| compound | system | theory | remark | IR intensity per cell with the field normal to the surface [km/mol] |
|---|---|---|---|---|
| (101)-oriented alpha-cristobalite SiO2 with 4.9 Q3 Si-OH surface sites per nm² | band of the Si-O stretch of OH bonded to Hf and Si (one mode per cell) at the reacting site after the step O-HfCl3* + H2S → O-HfCl2(SH)* + HCl (earlier: HfCl4 binds at O-H and loses Cl as HCl), computational cell 1.6 nm² in area | rev-vdW-DF2 | not checked against measurements; the product may have lower forms | 52 |